Calculated properties

Formula & Symmetry & Case & Method & Result & lab value \\
\hline
beta-CuPd & - & - & optB86b-vdW & average band velocity magnitude at E$_{F}$ 3.849 10⁵ m/s; direction-averaged ω$_{p}$ 5.822 eV; direction-averaged ρλ 9.404 10⁻¹⁶ Ω m² & - \\
CsK$_{2}$P & #225 & - & WC & lowest q = 0 optical phonon frequency ν$_{opt}$ (minus sign if imaginary) 66.20 cm^-1 & - \\
wurtzite ZnS & P63mc & +1% biaxial strain in the (0001) plane & GGA-PBEsol & transverse elastic wave velocity in the polycrystal 2.847 km s⁻¹; θ$_{D}$ from elastic constants 352.3 K & unstrained ZnS (phase not stated): Debye temperature = 336 K; unstrained ZnS (sphalerite, F-43m): transverse speed of sound = 2.56 km/s \\
Nowotny–Juza lithium zinc arsenide & - & - & r²SCAN & cell volume per atom 17.2 Å3/atom & - \\